Simulation summary

According to LDA, alpha-O (external pressure of 1.5 GPa) (remark: without LO-TO splitting) has a highest phonon wavenumber at q = 0 (without LO–TO splitting) of 1606 cm-1.